At the r2SCAN level, silver aluminum telluride in Pmc2₁ shows a magnetic moment of 0.0 μB/atom.